Calculated properties

According to r2SCAN+rVV10, Bi2 Hg1 O4 (P2_1/c, No. 14) has an enthalpy of formation of -1.05 eV/atom.
At the r2SCAN+rVV10 level, K2CuVSe4 (Fddd) shows an enthalpy of formation of -1.05 eV/atom.
At the DFT-r2SCAN level, Ba2SrB6S12 (R-3) shows an enthalpy of formation of -1.13 eV/atom.
According to DFT-r2SCAN, Ba4P2S (I-42d) has an enthalpy of formation of -1.61 eV/atom.